| Formula | Space group | System | Method | Remark | Result |
|---|---|---|---|---|---|
| BaCuAs(110) surface | I4$_1$md, no. 109 | t$_{film}$ = 7.8 Å | r²SCAN+SOC | doubtful: it includes the strain energy of another functional's geometry | surface energy σ 0.62 J m⁻² |
| PdCuIn$_4$ | I422, no. 97 | neutral vacant Pd site (Va$_{\mathrm{Pd}}$), supercell size: 24 atoms, reference: pure elements | AM05 | doubtful: it includes the strain energy of another functional's geometry | defect formation enthalpy ΔH$_f$ 1.63 eV |
| lanthanum tantalate (LaTaO$_4$) | Cmc2$_1$, no. 36 | Ta-site Ir (Ir$_{\mathrm{Ta}}$), 1 of 4 replaced | vdW-DF-C09 | - | total spin magnetic moment of the cell 2 Bohr magnetons; largest on-site spin moment 0.990 Bohr magnetons |
| MgYCuP$_2$(11-20) surface | P3m1, no. 156 | t$_{film}$ = 4.0 Å | WC | - | electron affinity 2.71 eV |
| MgHfZrPd | P4mm, no. 99 | - | BLYP | - | calculated band-gap energy 0.00 eV |
| YAuIn | P31m, no. 157 | neutral antisite Y on the In sublattice (Y$_{\mathrm{In}}$), periodic cell with 27 atoms | r²SCAN+SOC | - | average DOS within approximately ±0.4 eV of the Fermi level 0.413 states/eV per atom |
| TaPt$_2$(001) surface | I4/mmm, no. 139 | t$_{film}$ = 8.4 Å | HSE06 | doubtful: it includes the strain energy of another functional's geometry | surface energy σ 2.59 J m⁻² |
| Nb$_4$Rh$_4$As$_3$P | Pm, no. 6 | - | PET-MAD-S 1.6 (machine-learned potential) | - | transverse acoustic velocity v$_T$ in polycrystalline form 2.624 km s⁻¹; elastic-constant Debye temperature T$_D$ 355.4 K |